Computed values

formula; case; method; remark; result
a-SiO2 (4.1 OH/nm²); "O atom (in C4H11O2Si; bonded to H and Si; accepting an H bond from O, donating an H bond to O) of the adsorbed product of the step O-Si(nPr)(OMe)2* + H2O → O-Si(nPr)(OH)(OMe)* + MeOH (earlier: Si(nPr)(OMe)3 binds at O-H and loses OMe as MeOH), areal coverage of 0.69 per square nanometer"; r2SCAN on r2SCAN+rVV10 geometries; "one small patch, and a learned potential made the glass; the surface is metastable, as it has a lower form; the product may have lower forms"; "Bader charge of O (ground state) -1.50 e; Bader charge of O (with the core hole, counting its charge) -0.91 e; adsorbate's gain of Bader electrons with the core hole (which overstates the charge transfer) 0.15"
amorphous InGaZnO4 with a low mass density of 5.24 g cm⁻³; "O atom (bonded to 3 In and 1 Ga; 2.37 Å from the defect) at an O vacancy (charge +2; the missing O was bonded to 2 In and 1 Ga; nearest metals In at 2.4 Å, Ga at 2.5 Å, In at 2.6 Å, Ga at 3.2 Å and In at 3.4 Å)"; r2SCAN meta-GGA; "such values missed their lab check; a learned potential made the glass"; "quadrupole coupling C_Q of ¹⁷O 0.75 MHz; field-gradient asymmetry η 0.83"